| Compound | Space group | Functional | E<sub>f</sub> [eV/atom] |
|---|---|---|---|
| PuPa<sub>3</sub>Cs<sub>2</sub>O<sub>12</sub> | R-3m, no. 166 | r²SCAN | -3.19 |
| CuSbSe3 | Cmc21 | r2SCAN+rVV10 | -0.12 |
| HgIrP<sub>2</sub>O<sub>8</sub> | C2/m, no. 12 | r²SCAN | -1.63 |
| TlOsHCl6 | Cm | r2SCAN+rVV10 | -0.78 |
| Rb3K3MgCl8 | R-3m | r2SCAN+rVV10 | -2.26 |
| MgSbO2Cl | P21/m | r2SCAN+rVV10 | -2.03 |
| KBa2RhH8 | P-3m1 | r²SCAN | -0.52 |
| Sc4Pd5Al | P4/mmm | r²SCAN | -0.89 |
| HoDyNBr<sub>3</sub> | C2/m, no. 12 | r2SCAN+rVV10 | -2.15 |
| Fe<sub>6</sub>MnCr | R-3m, no. 166 | r²SCAN | 0.10 |
| NpPtCsS<sub>3</sub> | Cmcm, no. 63 | r2SCAN+rVV10 | -1.39 |
| NaIBr<sub>3</sub> | P-1, no. 2 | r2SCAN+rVV10 | -0.71 |
| Zn<sub>4</sub>YCa<sub>3</sub> | P4/mmm, no. 123 | r²SCAN | -0.27 |
| Cs<sub>2</sub>TeOF<sub>4</sub> | Cmcm, no. 63 | r²SCAN | -2.47 |
| Sn<sub>3</sub>Ir<sub>2</sub>Ca<sub>2</sub> | C2/m, no. 12 | r²SCAN | -0.58 |
| Li<sub>6</sub>MnV<sub>3</sub>P<sub>6</sub>O<sub>24</sub> | P1, no. 1 | r2SCAN+U | -2.57 |